Calculated properties

Formula; Case; Theory; new Ga-Cl bond length in the product [Å]
bare (10-10)-oriented GaN substrate; "etch step *Ga + *NH2 + HCl(g) → *Ga-Cl + NH3(g) (HCl turning NH2 into NH3; once the site has reacted with 2 HCl), simulation cell of 0.99 nm²"; r²SCAN+rVV10; 2.28